r2SCAN run on monoclinic BaCuZnP2 (C2/m, monoclinic) finished: 5p-projected electron count per Ba site in the occupied bands = 6.0, occupied Ba 5p band center relative to the Fermi level = -13.39 eV, 3d-projected electron count per Cu site in the occupied bands = 9.7, occupied Cu 3d band center relative to the Fermi level = -3.06 eV, 3d-projected electron count per Zn site in the occupied bands = 10, occupied Zn 3d band center relative to the Fermi level = -7.19 eV
r2SCAN run on monoclinic Ag3ZnSn (P21/m, monoclinic) finished: 4d-projected electron count per Ag site in the occupied bands = 9.8, occupied Ag 4d band center relative to the Fermi level = -5.08 eV, 3d-projected electron count per Zn site in the occupied bands = 10, occupied Zn 3d band center relative to the Fermi level = -7.73 eV, 5s-projected electron count per Sn site in the occupied bands = 1.7, occupied Sn 5s band center relative to the Fermi level = -7.16 eV
r2SCAN run on rhombohedral K2TlAlF6 (R-3, rhombohedral) finished: 3p-projected electron count per Al site in the occupied bands = 0.5, barycentre of the filled part of the Al 3p band referenced to the valence band edge Ev = -3.59 eV, 2p-projected electron count per F site in the occupied bands = 5.7, barycentre of the filled part of the F 2p band referenced to the valence band edge Ev = -2.40 eV
r2SCAN run on monoclinic Cs2Rb3AtO6 (C2/m, monoclinic) finished: 5p-projected electron count per Cs site in the occupied bands = 5.9, barycentre of the filled part of the Cs 5p band referenced to the valence band edge Ev = -7.68 eV, 4p-projected electron count per Rb site in the occupied bands = 6.0, barycentre of the filled part of the Rb 4p band referenced to the valence band edge Ev = -9.77 eV, 6p-projected electron count per At site in the occupied bands = 1.6, barycentre of the filled part of the At 6p band referenced to the valence band edge Ev = -4.60 eV
r2SCAN run on monoclinic MnNi4Ge (C2/m, monoclinic) finished: 4p-projected electron count per Ge site in the occupied bands = 3.2, occupied Ge 4p band center relative to the Fermi level = -4.80 eV
r2SCAN+rVV10 run on monoclinic RbKVSe2S (C2/m, monoclinic) finished: 4p-projected electron count per Se site in the occupied bands = 4.9, barycentre of the filled part of the Se 4p band referenced to the valence band edge Ev = -2.18 eV, 3p-projected electron count per S site in the occupied bands = 4.7, barycentre of the filled part of the S 3p band referenced to the valence band edge Ev = -3.40 eV
r2SCAN+U run on cubic Ra2AmWO6 (Fm-3m, cubic) finished: 6d-projected electron count per Am site in the occupied bands = 1.2, occupied Am 6d band center relative to the Fermi level = -5.16 eV, 5f-projected electron count per Am site in the occupied bands = 6.5, occupied Am 5f band center relative to the Fermi level = -0.45 eV, 5d-projected electron count per W site in the occupied bands = 3.1, occupied W 5d band center relative to the Fermi level = -6.17 eV
r2SCAN run on monoclinic CsTlBeF4 (P21/m, monoclinic) finished: 2p-projected electron count per F site in the occupied bands = 5.7, barycentre of the filled part of the F 2p band referenced to the valence band edge Ev = -2.67 eV
r2SCAN+rVV10 run on orthorhombic Fr2As2P (Fmmm, orthorhombic) finished: 4s-projected electron count per As site in the occupied bands = 1.7, barycentre of the filled part of the As 4s band referenced to the valence band edge Ev = -10.73 eV, 4p-projected electron count per As site in the occupied bands = 3.7, barycentre of the filled part of the As 4p band referenced to the valence band edge Ev = -2.93 eV, 3p-projected electron count per P site in the occupied bands = 3.8, barycentre of the filled part of the P 3p band referenced to the valence band edge Ev = -2.98 eV
r2SCAN+rVV10 run on triclinic C22H46N6S2 (P-1, triclinic) finished: 2p-projected electron count per C site in the occupied bands = 2.9, barycentre of the filled part of the C 2p band referenced to the valence band edge Ev = -5.22 eV, 1s-projected electron count per H site in the occupied bands = 0.7, barycentre of the filled part of the H 1s band referenced to the valence band edge Ev = -5.43 eV, 2p-projected electron count per N site in the occupied bands = 3.6, barycentre of the filled part of the N 2p band referenced to the valence band edge Ev = -5.09 eV
r2SCAN+rVV10 run on tetragonal RbCeSe4 (P4/nbm, tetragonal) finished: 4p-projected electron count per Rb site in the occupied bands = 6.0, barycentre of the filled part of the Rb 4p band referenced to the valence band edge Ev = -11.56 eV, 5d-projected electron count per Ce site in the occupied bands = 1.9, 4f-projected electron count per Ce site in the occupied bands = 1.2, barycentre of the filled part of the Ce 4f band referenced to the valence band edge Ev = -0.34 eV, 4p-projected electron count per Se site in the occupied bands = 4.4
r2SCAN run on Sr4In3Ga (Pmm2) finished: 5s-projected electron count per In site in the occupied bands = 1.4, occupied In 5s band center relative to the Fermi level = -5.22 eV, 5p-projected electron count per In site in the occupied bands = 2.8, occupied In 5p band center relative to the Fermi level = -1.37 eV, 4s-projected electron count per Ga site in the occupied bands = 1.5, occupied Ga 4s band center relative to the Fermi level = -5.69 eV